Simulation summary

Compound  Symmetry  System  Functional  Result
trigonal Sc2Ge2Se5  P-3m1  -  HSE06  calculated energy band gap 1.20 eV
hexagonal intermetallic LaHf3Bi5  P-62m  under an applied pressure of 4.5 GPa  GGA-PBEsol  density of states within about 0.2 eV of the Fermi energy 0.481 states/eV per atom